{"compound": "tetragonal Ga3In2As4Sb", "space_group": "I-4m2", "method": "r2SCAN", "ΔHf [eV atom⁻¹]": -0.34}
{"compound": "triclinic C6H10BrNO2", "space_group": "P-1", "method": "vdW-DF2", "remark": "doubtful: it includes the strain energy of another functional's geometry", "ΔHf [eV atom⁻¹]": -0.37}
{"compound": "monoclinic BiLaSrBaO6", "space_group": "Cm", "method": "SevenNet-0 (machine-learned potential)", "ΔHf [eV atom⁻¹]": -2.41}
{"compound": "orthorhombic Bi2Ru", "space_group": "Pnnm", "method": "PET-OMat-S (machine-learned potential)", "ΔHf [eV atom⁻¹]": 0.14}
{"compound": "tetragonal TiZrSi", "space_group": "P4/nmm", "method": "LDA", "ΔHf [eV atom⁻¹]": -0.51}
{"compound": "rhombohedral CuLaF6", "space_group": "R-3m", "method": "SevenNet-0 (machine-learned potential)", "ΔHf [eV atom⁻¹]": -2.65}
{"compound": "tetragonal Hf2LaNaO6", "space_group": "P4/mmm", "method": "SCAN", "remark": "doubtful: it includes the strain energy of another functional's geometry", "ΔHf [eV atom⁻¹]": -3.61}
{"compound": "rhombohedral Sn3CdSe4", "space_group": "R-3m", "method": "r2SCAN", "ΔHf [eV atom⁻¹]": -0.46}